r2SCAN meta-GGA run on Zn12Ge5O21(SO3) (P1), (01-1) surface (remark: perhaps lowered by a distortion) finished: surface formation energy = 0.9 J m⁻²
r2SCAN meta-GGA run on Sr3Nb2O7 (I4/mmm), (001) surface finished: surface formation energy = 0.8 J m⁻²
r²SCAN+rVV10 run on GaAl2P3 (Cc), (101) surface finished: surface formation energy = 1.1 J m⁻²
r2SCAN meta-GGA run on Nd5Ge3O (P63/mcm), (11-22) surface finished: surface formation energy = 1.0 J m⁻²
r2SCAN meta-GGA run on Co3Sn5Ge (C2/m), (112) surface finished: surface formation energy = 0.9 J m⁻²
r2SCAN meta-GGA run on Zr4Zn2O (Fd-3m), (111) surface finished: surface formation energy = 1.8 J m⁻²
r2SCAN meta-GGA run on MgZnSnO4 (Imma), (121) surface finished: surface formation energy = 1.6 J m⁻²
r2SCAN meta-GGA run on Ba3AlO5 (I4/mcm), (112) surface finished: surface formation energy = 0.7 J m⁻²
r²SCAN+rVV10 run on Ag2CuSbTe4 (I-42m), (103) surface finished: surface formation energy = 0.4 J m⁻²
r2SCAN meta-GGA run on Ti2MoB2 (P4/mbm), (101) surface finished: surface formation energy = 3.1 J m⁻²
r2SCAN meta-GGA run on ScAu2 (I4/mmm), (112) surface finished: surface formation energy = 1.4 J m⁻²
r2SCAN meta-GGA run on AgCuAl2O4 (P-6m2), (20-21) surface (remark: may be polar) finished: surface formation energy = 1.3 J m⁻²
r²SCAN+rVV10 run on NaGaTe2 (I4/mcm), (110) surface (remark: may be polar) finished: surface formation energy = 0.7 J m⁻²
r2SCAN meta-GGA run on CdZnGe2Sb4 (I-4), (001) surface finished: surface formation energy = 0.6 J m⁻²
r2SCAN meta-GGA run on Zn8GeSi7Sb16 (I-4), (112) surface finished: surface formation energy = 0.7 J m⁻²
r2SCAN meta-GGA run on Sm5TlGa2 (I4/mcm), (112) surface finished: surface formation energy = 1.0 J m⁻²
r2SCAN meta-GGA run on ZrCu2Si2 (I4/mmm), (110) surface finished: surface formation energy = 1.6 J m⁻²
r2SCAN meta-GGA run on Ni14ZnSi (I4/mmm), (112) surface finished: surface formation energy = 2.3 J m⁻²
r2SCAN meta-GGA run on BaAu3Bi3 (P63/m), (11-20) surface finished: surface formation energy = 0.5 J m⁻²
r²SCAN+rVV10 run on C6O2N4F6 (P21/c), (10-2) surface finished: surface formation energy = 0.1 J m⁻²
r²SCAN+rVV10 run on In5Bi2Te (I4/mcm), (101) surface (remark: perhaps lowered by a distortion) finished: surface formation energy = 0.4 J m⁻²
r2SCAN meta-GGA run on SrB4Se7 (Pmn21), (110) surface finished: surface formation energy = 0.4 J m⁻²
r2SCAN meta-GGA run on Cs2SeS (P31m), (10-12) surface finished: surface formation energy = 0.2 J m⁻²
r²SCAN+rVV10 run on LiNbO3-type ZnSnO3 (R3c), (11-26) surface (remark: may be polar) finished: surface formation energy = 1.9 J m⁻²